Computed values

Crystal & Space group & System & Theory & Remark & Result \\
\hline
NiCuAg$_{5}$Zn & Pmmm, No. 47 & - & r²SCAN & - & density of states within about 0.4 eV of the Fermi level 0.367 states/eV per atom; energy of mixing from NiCu6Zn and NiAg6Zn in the P4/mmm structure 37.17 meV/atom \\
Sr3IrN3 & P63/m & C substituting for N, 1 in 12 & r2SCAN+D3(BJ) & - & density of states within about 0.4 eV of the Fermi level 0.546 states/eV per atom \\
TaSi$_{3}$C$_{4}$ & P3m1, No. 156 & N on the C site (site 3 of 4), 1 out of 16 & r²SCAN & doubtful: the average over energy may be far from the value at the Fermi level itself, and can even change the other way & density of states within about 0.4 eV of the Fermi level 0.271 states/eV per atom \\
TiMo$_{5}$PtAl & Pmm2, No. 25 & - & r²SCAN & - & density of states within about 0.4 eV of the Fermi level 0.917 states/eV per atom; shear modulus (Hill average) 101.6 GPa; Young's modulus (Hill average) 266.7 GPa; Poisson's ratio (Hill average) 0.313; longitudinal speed of sound in a polycrystal 6.071 km/s; transverse speed of sound in a polycrystal 3.169 km/s \\
In$_{3}$AlN$_{2}$As$_{2}$ & Pm, No. 6 & - & HSEsol & - & density of states within about 0.4 eV of the Fermi level 0.065 states/eV per atom \\
Nb$_{5}$Se$_{4}$ & I4/m, No. 87 & Ca on the Nb site (12-fold site), 1 out of 15 & r²SCAN & - & density of states within about 0.4 eV of the Fermi level 0.510 states/eV per atom \\
Hf$_{5}$ZrC$_{4}$N$_{2}$ & P3m1, No. 156 & P on the C site (site 1 of 4), 1 out of 16 & vdW-DF2 & - & density of states within about 0.4 eV of the Fermi level 0.194 states/eV per atom \\
Ca$_{3}$YAu$_{4}$ & Im$\bar{3}$m, No. 229 & - & r2SCAN+SOC & - & density of states within about 0.4 eV of the Fermi level 0.548 states/eV per atom \\
SnSi$_{5}$ & Cmc2$_{1}$, No. 36 & Ga on the Si site (site 2 of 5), 1 out of 30 & GGA-PBEsol & - & density of states within about 0.4 eV of the Fermi level 0.078 states/eV per atom \\
Sr2CaZn3Sn4 & P-4m2 & neutral Zn-on-Sn antisite (site 2 of 3), 30-atom cell & MS-B86bl & - & density of states within about 0.4 eV of the Fermi level 0.317 states/eV per atom \\
Ti3AuC & Pm-3m & neutral Au interstitial, 40-atom cell & OFR2 & - & density of states within about 0.4 eV of the Fermi level 0.733 states/eV per atom \\
SrPt$_{3}$ & C2/m, No. 12 & - & GGA-PBEsol & - & density of states within about 0.4 eV of the Fermi level 0.578 states/eV per atom \\
SrCu$_{2}$Al$_{3}$ & Cmcm, No. 63 & - & HSE06 & - & density of states within about 0.4 eV of the Fermi level 0.179 states/eV per atom \\
Mg2RuGa3 & R-3m & - & TPSS & - & density of states within about 0.4 eV of the Fermi level 0.394 states/eV per atom \\
Ni$_{3}$Sn$_{2}$Sb$_{2}$ & P1, No. 1 & neutral Ni on the Sb site (5-fold site), periodic cell with 35 atoms & vdW-DF3-opt1 & - & density of states within about 0.4 eV of the Fermi level 0.499 states/eV per atom \\
Ba6NO3F2 & C2/m & - & HSE06 & - & density of states within about 0.4 eV of the Fermi level 0.182 states/eV per atom \\
Ag2Cu7Al3 & Imm2 & neutral Ag-on-Al antisite (next to 2 Ag and 10 Cu), 36-atom cell & HSEsol & - & density of states within about 0.4 eV of the Fermi level 0.237 states/eV per atom \\
Ti8Pd2CoCu & C2/m & - & OFR2 & - & density of states within about 0.4 eV of the Fermi level 0.820 states/eV per atom \\
NbCo$_{2}$ & Fd$\bar{3}$m, No. 227 & In on the Nb site, 1 out of 8 & HSE06 & - & density of states within about 0.4 eV of the Fermi level 0.472 states/eV per atom; spin polarisation near the Fermi level 7.21 %; net spin moment of the cell 33.54 μB; largest spin moment on one atom 2.143 μB \\
CoAu$_{2}$CuSn$_{4}$ & P3m1, No. 156 & neutral Cu on the Au site (next to 1 Au, 1 Cu and 6 Sn), periodic cell with 32 atoms & LDA & - & density of states within about 0.4 eV of the Fermi level 0.509 states/eV per atom \\
Au$_{2}$AgIn$_{2}$ & Pmmn, No. 59 & - & GGA-PBEsol & - & density of states within about 0.4 eV of the Fermi level 0.339 states/eV per atom \\
A15 niobium-germanium & Pm$\bar{3}$n, No. 223 & Ti on the Ge site, 1 out of 8 & r²SCAN & - & density of states within about 0.4 eV of the Fermi level 0.961 states/eV per atom \\
La$_{2}$RhSi$_{3}$ & P6/mmm, No. 191 & Al on the Si site, 1 out of 12 & HSE06 & - & density of states within about 0.4 eV of the Fermi level 0.376 states/eV per atom \\
MgCu2-type ScNi$_{2}$ & - & - & GGA-PBEsol & doubtful: the average over energy may be far from the value at the Fermi level itself, and can even change the other way & density of states within about 0.4 eV of the Fermi level 0.803 states/eV per atom \\